Calculated properties

[r2SCAN] orthorhombic ScFeAl (Imma, #74): electric field gradient V_zz at Sc = 0.90 ×10²¹ V/m², EFG asymmetry (Sc) = 0.48, unsigned quadrupole coupling constant (QCC) of Sc = 4.79 MHz, highest pure quadrupole resonance frequency of scandium = 1.00 MHz, electric field gradient V_zz at Fe = -3.68 ×10²¹ V/m², EFG asymmetry (Fe) = 0.08
[r²SCAN+U] KNiAsO4 (R-3): separation of the two highest valence bands in the VBM spin channel = 0.00 eV
[r²SCAN+rVV10] monoclinic In2HfI2Cl4 (C2/m, #12): electric field gradient V_zz at In = 2.57 ×10²¹ V/m², EFG asymmetry (In) = 0.84, unsigned quadrupole coupling constant (QCC) of In = 48.0 MHz, highest pure quadrupole resonance frequency of indium = 7.52 MHz, electric field gradient V_zz at Hf = 19.6 ×10²¹ V/m², EFG asymmetry (Hf) = 0.03
[r²SCAN+U] LiTiSi2O6 (C2/c): DOS effective mass m_d* of the conduction band = 6.0 m_e, effective density of states for electrons at T = 300 K = 3.7e+20 cm^-3, E(next same-spin CB) − E(lowest CB) = 0.00 eV, energy of the opposite-spin conduction band minimum above the CBM = 0.57 eV, effective hole mass = 15 m_e, density-of-states mass m_d* for holes = 11 m_e
[r2SCAN] Sc4Ni3C5 (C2/m): heat of formation = -0.40 eV per atom
[r²SCAN+U] triclinic Na2Cu5Si4O14 (P-1, #2): maximum spin moment within an atomic sphere = 0.72 Bohr magnetons
[r²SCAN+rVV10] monoclinic Cs3GaAs2 (P21/c, #14): calculated bandgap = 1.15 eV
[r2SCAN] cubic BaOs4Sb12 (Im-3, #204): 400–700 nm absorption cross section per volume of a sphere in water in the small-particle limit = 5.7 μm²/μm³, 700–1350 nm absorption cross section per volume of a sphere in water in the small-particle limit = 2.4 μm²/μm³
[HSE06] tetragonal Rb2SnTe5 (I4/mcm, #140): calculated E_g^dir = 1.09 eV, calculated SOC-corrected band gap = 1.03 eV, calculated direct band gap with SOC = 1.03 eV
[HSE06] orthorhombic GaSeCl (Pmn21, #31): calculated E_g^dir = 3.88 eV, calculated SOC-corrected band gap = 3.76 eV
[r2SCAN] NaMnTiS4 (P2/m): bare plasma frequency ω_pl = 1.27 eV, √⟨v_F²⟩ = 2.80 ×10⁵ m/s, resistivity–mean free path product (ρλ) = 92.3 ×10⁻¹⁶ Ω m², ω_p,min = 0.30 eV, maximum plasma frequency = 1.82 eV, resistivity–mean free path product along the best axis = 47.9 ×10⁻¹⁶ Ω m²
[r²SCAN+rVV10] orthorhombic Sr3ZnGa (Cmcm, #63): 400–700 nm absorption cross section per volume of a sphere in water in the small-particle limit = 36 μm²/μm³, 700–1350 nm absorption cross section per volume of a sphere in water in the small-particle limit = 6.7 μm²/μm³
[r2SCAN] trigonal SrCaPt2Ga2 (P-3m1, #164): g(E_F) = 0.54 per eV per atom
[r2SCAN] LaPtBN (P4/nmm): color coordinate L* = 58, a* (CIELAB colour) = 4, b* value = -5, colour coordinate C* (CIELAB) = 7
[r²SCAN+SOC] MgMn2F6 (P42/mnm): magnetocrystalline anisotropy constant = 0.072 MJ/m³, magnetocrystalline anisotropy (MCA) = 0.025 meV per magnetic atom
[r²SCAN+U] triclinic Ti2(SO4)3 (P-1, #2): elastic tensor component C44 = 43.9 GPa, elastic tensor component C55 = 32.6 GPa, elastic tensor component C66 = 28.7 GPa, elastic tensor component C14 = -18.4 GPa, elastic tensor component C15 = 3.5 GPa, elastic tensor component C16 = 2.7 GPa
[HSE06] AgAuIn2Se4 (I-42m): calculated E_g^dir = 0.23 eV, calculated SOC-corrected band gap = 0.20 eV, calculated direct band gap with SOC = 0.20 eV
[r2SCAN] Yb2BeSi3 (Fmmm): Yb 5d partial density of states at the Fermi level per eV per Yb atom = 0.45, Yb 4f partial density of states at the Fermi level per eV per Yb atom = 0.81, Si 3p partial density of states at the Fermi level per eV per Si atom = 0.14
[r²SCAN+U] AgNiPdO4 (Imma): Pugh's ratio B/G = 6.15, v_l = 5.15 km/s, transverse speed of sound = 1.88 km/s, average speed of sound = 2.14 km/s, T_D = 281 K, κ_L,min = 0.97 W/mK
[r2SCAN] orthorhombic SrCuPu2N4 (Cmcm, #63): calculated energy gap for the semiconducting spin direction = 1.88 eV
[r2SCAN] stringhamite (CaCuSiO4·H2O): hole mass m_h at 13 degrees from [10−1] = 14 m_e, hole mass m_h at 9 degrees from [101] = 29 m_e, m_h* (∥ b) = 38 m_e
[r2SCAN] Ba3SrPa2O9 (C2): Pa–O nearest-neighbor distance = 2.10 Å, Sr–O nearest-neighbor distance = 2.47 Å, Ba–O nearest-neighbor distance = 2.65 Å
[r²SCAN+rVV10] orthorhombic CsMnCmSe3 (Cmcm, #63): total magnetization = 0.00 μB per formula unit
[r2SCAN] RbHg3F9 (P6/mmm): Hg–F nearest-neighbor distance = 2.14 Å, Rb–F nearest-neighbor distance = 3.48 Å